Computed values

PET-OMat-S (machine-learned potential) gives In substituting for Pd (site 4 of 5) in TaFePd14 (P4/mmm) (1 in 28) a substitution energy of -0.6 eV.

SCAN+rVV10 predicts that the (110) surface of AuNbZr2 (#123) (film 9.7 angstroms in thickness) has a mean density of states in a window of roughly ±0.2 eV centred on E_F of 1.133 states/eV per atom.

DFT-PBEsol gives a slab model of the (10-11) surface of Co6V7 (thickness of about 8 Å, with substitution of the outermost Co by Rh) (remark: doubtful: the cells may differ in a second way, such as a distortion that only some of them made, so their differences needn't come from the stated change) an avg. NN distance r_NN of 2.363 Å, a vertical distance between the top and bottom atoms of 7.556 Å and a substituent–host nearest-neighbor distance in the film of 2.459 Å.

DFT-PBEsol gives substitutional cobalt on the manganese site in F5MnRb2 (#123) (1/4 substitution) a substitution energy of 2.6 eV.

PET-MAD-S 1.6+D3(BJ) (machine-learned potential) gives AlCsSe2 (#40) (remark: without LO-TO splitting) a highest-frequency Γ mode without LO–TO splitting of 454 1/cm.

DFT (r2SCAN) gives ZrPd4Zn5 (P4/mmm) an average volume per atom of 15 Å^3/atom.

HSE06+D3(BJ) predicts that substitutional tellurium on the selenium site in HfSe6Sn2 (#148) (1/24 substitution) (remark: doubtful: it includes the strain energy of another functional's geometry) has a substitution energy of 0.6 eV.

hybrid DFT (HSE06) gives the (001) surface of TiAl12 (Im-3) (3.8 Å film) a mean density of states in a window of roughly ±0.2 eV centred on E_F of 0.465 states/eV per atom.

BEEF-vdW predicts that substitutional aluminum on the titanium site in AgTi2 (#139) (1/18 substitution) has a mean density of states in a window of roughly ±0.4 eV centred on E_F of 0.791 states/eV per atom.

DFT (LDA) gives a neutral zinc vacancy in chalcopyrite GeSb2Zn (32-atom host supercell, chemical potentials taken from the elemental phases) a ΔE_f of 1.1 eV.

DFT-PBEsol predicts that substitutional molybdenum on the vanadium site in A15 PdV3 (#223) (1/24 substitution) has a substitution energy of 0.3 eV.

HISS predicts that the (100) surface of Al2Fe3 (#43) (film 6.4 angstroms in thickness) has a calculated band gap of 0.0 eV.

HISS gives the (10-10) surface of AuGa3Ge2La3 (#189) (film 12.6 angstroms in thickness) a calculated band gap of 0.0 eV.

SOGGA predicts that the (100) surface of CPRu2Y (#63) (film 3.7 angstroms in thickness) has an E_vac − E_F of 4.2 eV.

r2SCAN+rVV10 predicts that substitutional silicon on the aluminum site in AlGeTa6 (#200) (1/4 substitution) has a mean density of states in a window of roughly ±0.4 eV centred on E_F of 0.959 states/eV per atom.

DFT (r2SCAN) predicts that Zr2Zn2GaAl (P-6m2) has a unit-cell edge length a of 4.293 Å, a c-axis lattice parameter of 6.481 Å, a calculated density of 6.581 g/cc, an avg. NN distance r_NN of 2.639 Å and a shortest nearest-neighbor distance of 2.478 Å.

BEEF-vdW predicts that substitutional ruthenium on the antimony site in Sb2Se2Te (#166) (1/14 substitution) (remark: doubtful) has a substitution energy of 0.7 eV.

HISS gives a neutral arsenic vacancy in AsITe (#12) (36 atoms per supercell) a calculated largest gap near E_F of 0.680 eV and a largest atomic spin magnetic moment of 0.399 μB.

DFT (r2SCAN) gives the (110) surface of B2 AgSc (film 9.6 angstroms in thickness) an avg. NN distance r_NN of 2.863 Å, a film thickness (nucleus to nucleus) of 7.272 Å and a shortest nearest-neighbor distance of 2.838 Å.

DFT (r2SCAN) predicts that a slab model of the (100) surface of RhSiTi (with a thickness of about 12 Å) has an E_vac − E_F of 3.4 eV.

SevenNet-0 (machine-learned potential) gives ordered YTa0.5Nb0.5O4 (#5) a θ_D from elastic constants of 435.1 K.

hybrid DFT (HSE06) predicts that substitutional bismuth on the selenium site (site 3 of 4) in CsSe8Ti5 (#12) (1/16 substitution) (remark: doubtful: it includes the strain energy of another functional's geometry) has a substitution energy of 2.5 eV.

hybrid DFT (HSE06) predicts that the (11-20) surface of ordered In0.75Ga0.25P0.25Sb0.75 (#160) (film 11.1 angstroms in thickness) (remark: doubtful: it includes the strain energy of another functional's geometry) has a surface energy σ of 0.4 J m⁻².

OFR2 gives a neutral Si-on-Ge antisite (3-fold site) in Pt3Pd3Ge2Si (P3) (27-atom cell) a mean density of states in a window of roughly ±0.4 eV centred on E_F of 0.204 states/eV per atom.

PET-OMat-S (machine-learned potential) predicts that the (100) surface of Al4Cr3 (#139) (film 4.5 angstroms in thickness) has a surface energy σ of 2.1 J m⁻².

SOGGA gives a neutral La interstitial in LaHfCo10 (Pmmm) (24-atom cell, from the pure elements) (remark: doubtful: it includes the strain energy of another functional's geometry) a ΔE_f of 2.6 eV.

DFT (r2SCAN) gives the (110) surface of LaPPt2Sn (#129) (film 6.7 angstroms in thickness) a calculated band gap of 0.0 eV.

HISS+SOC gives the (110) surface of PbSe2Sr (#123) (film 18.4 angstroms in thickness) (remark: doubtful: it includes the strain energy of another functional's geometry) a surface energy σ of 0.3 J m⁻².

vdW-DF3-opt2 predicts that a neutral Nb vacancy in ZrNbGa (P4/nmm) (24-atom cell) has a mean density of states in a window of roughly ±0.4 eV centred on E_F of 0.862 states/eV per atom.

DFT (LDA) gives Cd6Se3Te4Zn (#8) (remark: doubtful: it includes the strain energy of another functional's geometry) a formation energy of -0.4 eV per atom.

DFT (LDA) predicts that the (010) surface of Ga6P2As3Sb (Cm) (6.0 Å film) (remark: doubtful: it includes the strain energy of another functional's geometry) has a surface energy σ of 0.8 J m⁻².

hybrid DFT (HSE06) predicts that substitutional hafnium on the zirconium site (site 1 of 3) in C7NbZr6 (#166) (1/18 substitution) has a substitution energy of -0.1 eV.